Simulation summary

Task: estimate the LC-ωPBE result for a Ge dangling bond back-bonded to three Ge atoms near the GeO2/Ge(111) interface (1.0 Å into the Ge from interface 1, total charge 0, reaction: Ge• + H2 → Ge-H + H) (remark: one path at one site in one model; the released atom ends up bonded, not free; may include a change elsewhere in the stack; not checked against measurements).
Answer: energy at the top of the minimum-energy path relative to the unreacted neutral dangling bond and isolated H2 1.82 eV and energy of the reaction-path end point relative to the neutral dangling bond and H2 at infinite separation 0.20 eV